{"compound": "V3Ir3Ge2Si", "space_group": "P-62m", "system": "on the lattice of Nb3Ir3Ge2Si", "method": "GGA-PBEsol", "net spin moment [μB per atom]": 0.51}
{"compound": "Ti6IrCo", "space_group": "I4/mmm", "system": "+4.5% shear strain between [110] and [001]", "method": "GGA-PBEsol", "net spin moment [μB per atom]": 0.07}
{"compound": "tetragonal CaCuZn2Se4 (calcium copper zinc selenide)", "space_group": "I-42m", "system": "-1.2% uniaxial strain parallel to [110]", "method": "GGA-PBEsol", "remark": "doubtful: the average over energy may be far from the value at the Fermi level itself, and can even change the other way", "density of states within about 0.2 eV of the Fermi energy [states/eV per atom]": 0.922}
{"compound": "rutile SnO2", "space_group": "P42/mnm", "system": "-1.5% biaxial strain in the (100) plane", "method": "TASK", "electron effective mass m* [m₀]": 0.27, "measured": "unstrained SnO2 (P42/mnm): electron mass = 0.3 m_e (density-of-states)"}
{"compound": "orthorhombic InB6N4Sb3", "space_group": "Imm2", "method": "GGA-PBEsol", "density of states within about 0.4 eV of the Fermi energy [states/eV per atom]": 0.193}
{"compound": "rhombohedral Cr4Co8Sn3Si (chromium cobalt tin silicide)", "space_group": "R-3m", "method": "GGA-PBEsol", "calculated density [g/cm^3]": 8.938, "avg. NN distance r_NN [Å]": 2.441, "lattice parameter a [Å]": 4.112, "lattice parameter c [Å]": 40.49, "average of the 14 shortest interatomic distances from the Cr site [Å]": 2.690}
{"compound": "tetragonal Pt5NiPdSi2 (platinum nickel palladium silicide)", "space_group": "I-4m2", "method": "GGA-PBEsol", "density of states within about 0.2 eV of the Fermi energy [states/eV per atom]": 0.669}
{"compound": "hexagonal NaScTe2 (sodium scandium telluride)", "space_group": "P63/mmc", "method": "r2SCAN meta-GGA", "heat of formation [eV per atom]": -1.40}
{"compound": "tetragonal intermetallic Ta4VWMn2", "space_group": "P4/mmm", "method": "GGA-PBEsol", "density of states within about 0.2 eV of the Fermi energy [states/eV per atom]": 0.630}
{"compound": "trigonal Hf4PbSe8Te2", "space_group": "P3m1", "method": "r²SCAN+rVV10", "heat of formation [eV per atom]": -1.14}
{"compound": "RuTi2O6", "space_group": "P312", "system": "+1.5% biaxial strain in the (0001) plane", "method": "r2SCAN meta-GGA", "net spin moment [μB per atom]": 0.22}
{"compound": "orthorhombic intermetallic NbCu2", "space_group": "Immm", "method": "r2SCAN meta-GGA", "heat of formation [eV per atom]": 0.12}